[PET-MAD-S 1.6 (machine-learned potential)] monoclinic ordered Sn0.5Ge0.5Te (No. 6) (remark: doubtful: it includes the strain energy of another functional's geometry): alloy formation enthalpy from the P3m1 parent compounds GeTe and SnTe = 7.972 meV per atom